r²SCAN+rVV10 gives tetragonal CuTe (cupric telluride) (P4/nmm) a mean atoms-in-molecules (AIM) basin volume for Cu of 13.5 Å3 and a mean atoms-in-molecules (AIM) basin volume for Te of 31.8 Å3.